First-principles data

We ran HSE06 hybrid DFT on a (100) film of TiNi2Al5 (about 8 Å thick (on the ordered crystal's own axes), with Si for the outermost Al) and found that its DOS within ~0.2 eV of EF is 0.340 states/eV per atom.
When LaGeI (space group P-3m1) is calculated with HSE06+D3(BJ), the DOS within ~0.2 eV of EF is 0.281 states/eV per atom.
We ran r²SCAN-L on Ba2NiZn (space group R3m) and found that its DOS within ~0.2 eV of EF is 0.856 states/eV per atom and its mean magnitude of the group velocity on the Fermi surface is 2.854 10⁵ m/s.
We ran r2SCAN meta-GGA on the (100) surface of Sc2ZrAl5 (space group I4/mmm) (4.1 Å film) and found that its DOS within ~0.2 eV of EF is 0.730 states/eV per atom.
When the (100) surface of MgHfBi (space group P4/nmm) (8.7 Å film) is calculated with vdW-DF3-opt1, the DOS within ~0.2 eV of EF is 0.388 states/eV per atom.
When the NbAu₂ (10-10) surface (space group P6/mmm) (film thickness 8.0 Å) is calculated with DFT-LDA, the DOS within ~0.2 eV of EF is 0.944 states/eV per atom.
We ran SG4 on the Nb₆VPd (100) surface (space group I4/mmm) (film thickness 4.6 Å) (remark: doubtful) and found that its DOS within ~0.2 eV of EF is 1.370 states/eV per atom.
We ran r2SCAN meta-GGA on the HfAs (001) surface (space group Cmcm) (film thickness 10.9 Å) and found that its DOS within ~0.2 eV of EF is 0.445 states/eV per atom.